Computed values

At the MS2 level, TaCu (P4/nmm) (remark: doubtful: it includes the strain energy of another functional's geometry) shows a formation energy of 0.14 eV per atom. At the MACE-MPA-0 (machine-learned potential) level, PtNiCu2 (R-3m) shows a formation energy of -0.03 eV per atom. At the DFT (PBE) level, Mg4FeIn (Cmcm) shows an atomic volume of 20.8 A^3/atom. At the DFT (PBE) level, CsCdClI2 (Pmmm) (-0.5% biaxial strain in the (010) plane) shows a strain energy Es of 0.286 meV/atom and an average in-plane stress (σxx + σyy)/2 (tensile > 0) of -0.164 GPa.